Simulation summary

Q: What does r2SCAN+rVV10 give for Y5SiTe5 [C2/m]?
A: The λ at the reflectance dip is 600 nm and the reflectivity at the dip wavelength is 27 %.

Q: What does r2SCAN meta-GGA give for Pd12Cu3Ag [P4/mmm]?
A: The unscreened intraband plasma energy is 6.22 eV, the lowest principal unscreened plasma frequency is 6.05 eV, the position of the lowest plasmon resonance is 7.54 eV, the Q$_{LSP}$ (−ε′/ε″) at 633 nm is 0.71, the solar absorptivity of the opaque material is 27 % and the light transmittance τ$_v$ of a 10 nm layer is 24 %.

Task: estimate the r2SCAN meta-GGA result for ScRu$_2$Sn [P4/mmm].
Answer: ε$_1$ at 633 nm 13 and ε$_2$ at 633 nm 17

Task: estimate the r2SCAN meta-GGA result for CaCo4As12 [Im-3].
Answer: arsenic electric field gradient (EFG) asymmetry parameter 0.47, magnitude of the As quadrupole coupling constant 92.0 MHz and highest As NQR frequency 47.7 MHz

Task: estimate the r2SCAN meta-GGA result for Li$_2$LaNpO$_2$Te$_2$ [P4mm].
Answer: electron effective mass in the ab plane 2.4 m0 and electron effective mass along the c axis 0.73 m0

Task: estimate the r2SCAN meta-GGA result for CaAgGa [Imm2].
Answer: electric field gradient V$_{zz}$ at Ag 9.86 ×10²¹ V/m², silver electric field gradient (EFG) asymmetry parameter 0.31, electric field gradient V$_{zz}$ at Ga 1.68 ×10²¹ V/m², gallium electric field gradient (EFG) asymmetry parameter 0.76, magnitude of the Ga quadrupole coupling constant 6.96 MHz and highest Ga NQR frequency 3.80 MHz

Q: What does r2SCAN+rVV10 shifted to the HSE06 gap give for LaSe$_2$I$_2$ [P$\bar{1}$]?
A: The calculated offset of the absorption onset above the band gap is 0.04 eV, the direct absorption edge (α = 10 μm⁻¹) is 2.44 eV, the direct absorption coefficient at 589 nm is 3.2 per μm and the maximum theoretical PV efficiency for a 0.5-micrometer-thick absorber (direct absorption only) is 20.7 %.

Q: What does r2SCAN meta-GGA give for cubic Laves phase EuIr$_2$?
A: The nearest-neighbour spacing d(Ir–Ir) is 2.69 angstrom and the minimum Eu–Ir interatomic distance is 3.16 angstrom.

Q: What does r2SCAN+rVV10 give for C32H22CuN8O4S4 [P1]?
A: The n(N 2p) per atom summed over filled states is 2.8, the band center ε_2p − E$_{VBM}$ of occupied N states is -5.90 eV, the n(H 1s) per atom summed over filled states is 0.6, the band center ε_1s − E$_{VBM}$ of occupied H states is -7.19 eV, the n(S 3p) per atom summed over filled states is 4.3 and the band center ε_3p − E$_{VBM}$ of occupied S states is -3.13 eV.

Task: estimate the r2SCAN meta-GGA result for YPtGe2 [Immm].
Answer: ε″ (interband, 3 eV) 15 and ε″ (interband, 5 eV) 9.6

Task: estimate the r2SCAN meta-GGA result for SrCu4P2 [R-3m].
Answer: mean atomic volume 15.6 Å3/atom

Q: What does r2SCAN meta-GGA give for Cr$_2$AlB$_6$ [P6/mmm]?
A: The formation energy per atom is -0.25 eV atom⁻¹.

Q: What does r2SCAN meta-GGA give for Ca$_2$AgP [P2$_1$/m]?
A: The ΔE(VB1–VB2) is 0.71 eV.

Task: estimate the r2SCAN meta-GGA result for MgHf$_2$Cu$_6$ [P6/mmm].
Answer: formation energy per atom -0.06 eV atom⁻¹

Task: estimate the r2SCAN meta-GGA result for Mg$_3$RhAu [Cmcm].
Answer: Bader volume averaged over Mg sites 6.3 Å3, Bader volume averaged over Rh sites 32.6 Å3 and Bader volume averaged over Au sites 33.2 Å3

Q: What does r2SCAN meta-GGA give for BiInSnO$_6$ [P4$_2$nm]?
A: The ΔE(VB1–VB2) is 0.24 eV.

Q: What does r2SCAN meta-GGA give for Cu2RuGa [P4/mmm]?
A: The n(Cu 3d) per atom summed over filled states is 9.7, the occupied Cu 3d band center relative to the Fermi level is -3.02 eV, the n(Ru 4d) per atom summed over filled states is 7.6, the occupied Ru 4d band center relative to the Fermi level is -2.50 eV, the n(Ga 4s) per atom summed over filled states is 1.2 and the occupied Ga 4s band center relative to the Fermi level is -7.45 eV.

Q: What does r2SCAN meta-GGA give for Gd3Au7Sn3 [P63/m]?
A: The formation energy per atom is -0.68 eV atom⁻¹.

Q: What does r2SCAN meta-GGA give for Mg6Ir5In [Cmmm]?
A: The CIELAB lightness L* is 84, the a* value is -2, the b* value is 7 and the colour coordinate C* (CIELAB) is 8.

Q: What does r2SCAN+U give for Cu$_2$Co(AsO$_4$)$_2$ [P$\bar{1}$]?
A: The antiferromagnetic-to-paramagnetic transition temperature is 30 K, the mean-field critical temperature is 50 K, the asymptotic Curie temperature is -28 K, the magnon energy bandwidth is 29 meV, the maximum magnon velocity v$_{max}$ is 4.7 km s⁻¹ and the lowest spin-wave speed c$_{min}$ is 1.2 km s⁻¹.

Task: estimate the r2SCAN meta-GGA result for Mg$_2$FeRh$_3$ [P4/mmm].
Answer: ε″ (interband, 3 eV) 14 and ε″ (interband, 5 eV) 5.1

Task: estimate the r2SCAN meta-GGA result for Co$_5$Rh [C2/m].
Answer: worst-axis ρ$_{0λ}$ 7.60 ×10⁻¹⁶ Ω m² and transport spin polarisation 35 %

Task: estimate the r2SCAN meta-GGA result for IrAsSe [P2$_1$3].
Answer: mean atomic volume 17.8 Å3/atom

Q: What does r2SCAN meta-GGA give for NiRh$_2$Zn$_8$ [Immm]?
A: The crystallographic density D$_x$ is 8.72 g/cm3.

Q: What does r2SCAN meta-GGA give for Ta$_2$Nb$_2$C$_3$ [C2/m]?
A: The Ta 5d partial density of states at the Fermi level per eV per Ta atom is 0.57, the Nb 4d partial density of states at the Fermi level per eV per Nb atom is 0.57 and the C 2p partial density of states at the Fermi level per eV per C atom is 0.10.

Task: estimate the r2SCAN meta-GGA result for orthorhombic AgGaS$_2$.
Answer: electron effective mass m$_n$* (density of states) 0.19 m0, N$_C$ (300 K) 2e+18 cm^-3, ΔE to next CB 1.17 eV, effective mass of a hole (m*$_h$) 1.1 m0, hole DOS effective mass 1.4 m0 and effective density of states in the valence band at 300 K 4.2e+19 cm^-3

Task: estimate the r2SCAN meta-GGA result for Hf$_2$V$_2$Ru [I4/mmm].
Answer: formation energy per atom -0.34 eV atom⁻¹

Task: estimate the r2SCAN+rVV10 result for Sr$_4$Zn$_3$Sb$_8$ [I$\bar{4}$2m].
Answer: unscreened intraband plasma energy 4.28 eV, lowest principal unscreened plasma frequency 0.94 eV, position of the lowest plasmon resonance 2.12 eV, extent of the optically clear region above the plasmon energy 0.00 eV, solar absorptivity of the opaque material 48 % and light transmittance τ$_v$ of a 10 nm layer 67 %

Task: estimate the r2SCAN meta-GGA result for RhCu5Zn6 [Cmmm].
Answer: bulk elastic modulus 142 GPa

Task: estimate the r2SCAN meta-GGA result for YbRu$_2$Ge$_2$ [I4/mmm].
Answer: average partial charge on ytterbium by Bader partitioning 1.54 e, average partial charge on ruthenium by Bader partitioning -0.61 e and average partial charge on germanium by Bader partitioning -0.17 e

Q: What does r2SCAN meta-GGA give for 119Sn Mössbauer spectroscopy of SrPdSn [C2/m]?
A: The Sn isomer shift relative to CaSnO$_3$ or SnO$_2$ is 1.96 mm/s, the tin quadrupole splitting Δ is -1.49 mm/s, the electric field gradient V$_{zz}$ at Sn is 15.7 ×10²¹ V/m² and the tin electric field gradient (EFG) asymmetry parameter is 0.96.

Task: estimate the r2SCAN meta-GGA result for LaRhZnIn3 [Pmma].
Answer: worst-axis ρ$_{0λ}$ 28.6 ×10⁻¹⁶ Ω m²